DFT results

Pb2ZrNbO6 (P4/mmm) was studied in MACE-MPA-0 (machine-learned potential), where its V/N equals 14.4 Å3/atom.

Within PET-OMat-S+D3(BJ) (machine-learned potential), SrBiO2Cl (Cmcm) (on the lattice of SrBiO2Br) is found to have a Hill shear modulus of 18.71 GPa, a polycrystalline Young's modulus (Hill) of 48.05 GPa, an isotropic Poisson ratio (VRH) of 0.284, a longitudinal sound speed in the polycrystalline material of 3.284 km s⁻¹, a transverse elastic wave velocity in the polycrystal of 1.803 km s⁻¹ and a Debye characteristic temperature from elastic data of 216.9 K.

FePt3Ni2 intermetallic (Pmmm, No. 47) (+0.5% biaxial strain in the (001) plane) was studied in PBE, where its average DOS within approximately ±0.4 eV of the Fermi level equals 1.224 states/eV per atom, its spin polarisation near the Fermi level equals -42.00 %, its largest atomic spin magnetic moment equals 3.016 μB, its strain-induced change in total energy equals 0.792 meV/atom and its mean in-plane stress σ_∥ (positive = tensile) equals 1.887 GPa.

Within LAK, a sheet of SnGeSSe (+4% biaxial strain in its plane) (remark: doubtful) is found to have an IP of 5.21 eV.

Within WC, Ti3CN2 (Immm, No. 71) (+2.4% biaxial strain in the (010) plane) is found to have an average DOS within approximately ±0.2 eV of the Fermi level of 0.374 states/eV per atom.

Within PBEsol, lanthanum cobalt oxide (La2CoO4) (I4/mmm, No. 139) (+2% biaxial strain in the (001) plane, other dimensions held) is found to have an average nearest-neighbor distance of 2.138 Å, a shortest Co–neighbor distance in the first coordination shell of 1.921 Å and a maximum distance from Co to its first-shell neighbors of 1.921 Å.

Within GLLB-SC, gold gallium aluminum fluoride (Au6GaAlF12) (R-3m, No. 166) is found to have a calculated band gap of 0.84 eV.

Within AM05, alpha-zirconium monosilicide (-0.8% biaxial strain in the (001) plane) is found to have an average DOS within approximately ±0.2 eV of the Fermi level of 0.259 states/eV per atom.